r2SCAN run on ZnS [P63mc], wurtzite phase, under uniaxial tensile stress in the [10-10] direction finished: transverse strain along [-12-10] at 15% tensile strain = -3.7 %, transverse strain along [-12-10] at 15.4% tensile strain = -3.7 %, transverse strain along [-12-10] at 15.8% tensile strain = -3.7 %, transverse strain along [-12-10] at 17.5% tensile strain = -3.6 %, transverse strain along [-12-10] at 20% tensile strain = -2.3 %
PBEsol run on Ru [P63/mmc], ordered alloy formed by replacing 1 out of every 16 Ru atoms with Zn, modeled as electrically neutral Ru15Zn in a P-6m2 cell finished: mean a-axis lattice parameter in terms of the host cell = 2.692 Å, mean c lattice constant per host cell = 4.254 Å
TASK on r²SCAN geometries run on MgZnO2 (Pmc21) with Mo on 6.25% of the Mg sites (1.3×10²¹ cm⁻³), ordered alloy, periodic array of neutral dopants, at the undoped r2SCAN lattice, site symmetry 1, no spin-orbit coupling (remark: not checked against measurements; another form is close in energy, and other methods may prefer it; its carriers are neither clearly free nor bound; the conduction band edge is ill-defined) finished: change in energy on doping of the lowest component of the split majority-spin conduction band edge = -0.405 eV, spectral weight carried by the lowest component of the split majority-spin conduction band edge = 55 %, change in energy on doping of the second-lowest component of the split majority-spin conduction band edge = 0.076 eV, majority-spin weight of the second-lowest level split from the CBM = 41 %
r²SCAN molecular dynamics run on p(2×1)-O/Mo(110) with O at 0.5 ML in 3-fold hollow sites, one impact of a neutral 50 eV Ar atom, normally incident, aim offset 0.1 Å from the highest Mo atom, line passing O (1.1 Å above the top) at 1.77 Å and O (1.1 Å above the top) at 1.78 Å, slab 0 K, depth origin at the host's highest atom, increasing downward, negative above (remark: one trajectory, not a mean) finished: net potential-energy increase ΔE_p after 116 fs = 26.07 eV, net potential-energy increase ΔE_p after 447.6 fs = 12.86 eV